First-principles data

At the r²SCAN+rVV10 level, BaZnBi2 (space group I4/mmm) shows an electrons per atom (filled shells, Bi 6p) of 4.2 and a band centre from the Fermi level (filled shells, Bi 6p) of -2.15 eV.
At the r²SCAN+rVV10 level, Pd2Se3 (space group Pmmn, #59) shows a computed band gap of 0.1 eV.
According to r2SCAN meta-GGA, SnAgCu2 (space group Fm-3m, #225) has a plasma frequency of 7.56 eV, a rms Fermi velocity of 12.6 ×10⁵ m/s and a resistivity times mean free path of 10.9 ×10⁻¹⁶ Ω m².
According to HSE06 hybrid DFT, ZnScVO4 (space group C2/m) has a computed band gap of 2.6 eV.
According to r²SCAN+rVV10 shifted to the HSE06 gap, Ga2SbS4 (space group I4/m, #87) has a computed onset above band gap of 0.03 eV, an onset of direct absorption at 10 per μm of 1.88 eV, a direct absorption at 589 nm of 3.0 per μm and an efficiency of an ideal solar cell 0.5 μm thick by direct absorption of 23.6 %.
According to r2SCAN meta-GGA, V4NbN2 (space group C2/m, #12) has a mean interband ε2 from 800 to 2500 nm of 49.
At the r2SCAN meta-GGA level, Ti2PtAl3 (space group Cmmm) shows a sizes of spin moments (with spin-orbit coupling, Ti) of 0.45 μB.
At the r²SCAN+rVV10 level, C3H14F5N (space group P-1) shows a volume of 8 Å³ per atom.
At the r2SCAN meta-GGA level, SnAgSbS4 (space group Imma, #74) shows an electrons per atom (filled shells, Ag 4d) of 9.8, a band centre from the valence band top (filled shells, Ag 4d) of -3.59 eV, an electrons per atom (filled shells, Sn 5s) of 1.2, a band centre from the valence band top (filled shells, Sn 5s) of -8.76 eV, an electrons per atom (filled shells, Sn 5p) of 1.9 and an electrons per atom (filled shells, Sb 5s) of 2.0.
At the r2SCAN meta-GGA level, KBa2NpO5 (space group Immm) shows a net magnetic moment of 0.0 μB per atom.
At the r2SCAN meta-GGA level, Al5Cr (space group R-3c, #167) (remark: metallic, and in good metals electrons carry most of the heat) shows a bulk over shear modulus of 1.03, a longitudinal sound speed of 7.33 km/s, a transverse sound speed of 4.76 km/s, a mean sound speed of 5.22 km/s, a Debye temperature of 634 K and a minimum lattice thermal conductivity of 1.6 W/(m K).
According to r2SCAN meta-GGA, OsFeRbP2 (space group I-4m2, #119) has a field gradient Vzz (P) of -2.12 ×10²¹ V/m² and a field gradient's asymmetry (P) of 0.41.
At the r2SCAN meta-GGA level, GaZnPtRh (space group F-43m, #216) shows a computed band gap with spin-orbit coupling of 0.00 eV.
At the r2SCAN meta-GGA level, spinel Ni2CuS4 shows a log moment slope with log volume of 1.80 and a hydrostatic bulk modulus of 110 GPa.
At the r2SCAN meta-GGA level, the 99Ru Mössbauer spectrum of ScZr2Ru5B2 (space group P4/mbm) shows a mean isomer shift against Ru metal of -0.17 mm/s.
At the r2SCAN meta-GGA level, YMg4In2 (space group P42/mnm) shows a reflectance (450 nm) of 60 %, a reflectance (550 nm) of 63 %, a reflectance (633 nm) of 65 % and a reflectance (650 nm) of 65 %.